r²SCAN on HSE06 geometries gives a lanthanum dopant on a zirconium site adjacent to a scandium dopant on a zirconium site (LaZr–ScZr) in monoclinic ZrO2 (charge -1, spin 1/2, about C1 symmetry, nucleus: O with 3 Zr at 2.05 to 2.15 Å, 4.91 Å from the atom with the most spin) (remark: this charge is never the stable one; in a test radical the isotropic part was over 25% off the all-electron value) an isotropic ¹⁷O hyperfine coupling a of -4.09 MHz and an axial ¹⁷O hyperfine coupling b (A∥ = a + 2b) of -3.40 MHz. r²SCAN with a full core hole gives an O atom (of a hydroxyl; neighbours In at 2.13 Å (which has 6 O), In at 2.16 Å (6 O); H at 0.985 Å; 0.98 Å from the defect) at interstitial H (charge +1; as a hydroxyl; nearest metals In at 2.5 Å, In at 2.6 Å, In at 2.7 Å, In at 2.7 Å and Ga at 3.2 Å) in amorphous In-Ga oxide (In:Ga = 2:1) (1 eV broadening, energy scale calibrated to ZnO's measured peak) (remark: not checked against measurements; a learned potential made the glass) a peak cross-section of the O K-edge absorption (the only peak) of 1.10 Mb.